Zr2Fe2Ge2C in C2/m / r2SCAN / K$_{0}$: 155 GPa
PdGaF$_{6}$ in P$\bar{1}$ / r2SCAN / K$_{0}$: 45 GPa
Fe$_{2}$ZrF$_{8}$ in C2/m / r2SCAN+U / K$_{0}$: 60 GPa
C$_{11}$H$_{10}$F$_{2}$O$_{2}$ in P$\bar{1}$ / r2SCAN+rVV10 / K$_{0}$: 12 GPa
AgBi$_{2}$SbS$_{6}$ in R3 / r2SCAN+rVV10 / K$_{0}$: 46 GPa
La3CoGe in P21/m / r2SCAN / K$_{0}$: 45 GPa
CaTeO$_{4}$ in P2/c / r2SCAN / K$_{0}$: 109 GPa
CaCeN$_{2}$ in R$\bar{3}$m / r2SCAN / K$_{0}$: 132 GPa
Ba$_{2}$Sn$_{3}$Sb$_{6}$ in Pnma / r2SCAN+rVV10 / K$_{0}$: 34 GPa
Cu$_{2}$ScF$_{8}$ in C2/m / r2SCAN / K$_{0}$: 80 GPa
Y$_{3}$InP in Pnma / r2SCAN+rVV10 / K$_{0}$: 64 GPa
CaTa$_{2}$O$_{6}$ in C2/m / r2SCAN / K$_{0}$: 108 GPa
Fe$_{2}$NbTe$_{3}$ in P2$_{1}$/m / r2SCAN+rVV10 / K$_{0}$: 30 GPa
Au$_{4}$Sn$_{3}$Bi in Cmmm / r2SCAN / K$_{0}$: 81 GPa
BaSrMnCu$_{2}$As$_{2}$O$_{2}$ in I4mm / r2SCAN / K$_{0}$: 82 GPa
Mg$_{4}$Pt$_{2}$Ga$_{3}$ in C2/m / r2SCAN / K$_{0}$: 82 GPa
Bi$_{2}$TeS$_{2}$ in R$\bar{3}$m / r2SCAN+rVV10 / K$_{0}$: 34 GPa
FeGa$_{2}$O$_{4}$ in I4$_{1}$/amd / r2SCAN+U / K$_{0}$: 191 GPa
MnBe$_{2}$ in P6$_{3}$/mmc / r2SCAN / K$_{0}$: 104 GPa
MgZnSe$_{2}$ in I$\bar{4}$2d / r2SCAN+rVV10 / K$_{0}$: 58 GPa
BaPtIn$_{2}$ in Cmcm / r2SCAN / K$_{0}$: 51 GPa
SrNiRuGa$_{2}$ in I$\bar{4}$m2 / r2SCAN / K$_{0}$: 69 GPa
SrLaSn in P6$_{3}$/mmc / r2SCAN / K$_{0}$: 40 GPa
SrPdAuSi$_{2}$ in I$\bar{4}$m2 / r2SCAN / K$_{0}$: 101 GPa
Sc2AgSi3 in Fmmm / r2SCAN / K$_{0}$: 103 GPa
BaCu$_{4}$TiO(PO$_{4}$)$_{4}$ in P42$_{1}$2 / r2SCAN / K$_{0}$: 80 GPa
Zr$_{2}$TiIr$_{9}$ in P4/mmm / r2SCAN / K$_{0}$: 299 GPa
Fe$_{5}$Co$_{6}$Ge in Immm / r2SCAN / K$_{0}$: 197 GPa
Nb5As4 in I4/m / r2SCAN / K$_{0}$: 116 GPa
CaGeTe$_{2}$ in Pm / r2SCAN+rVV10 / K$_{0}$: 35 GPa
ScVB$_{4}$ in P6/mmm / r2SCAN / K$_{0}$: 240 GPa
Y$_{2}$Pt$_{4}$SnGe$_{3}$ in P$\bar{4}$m2 / r2SCAN / K$_{0}$: 122 GPa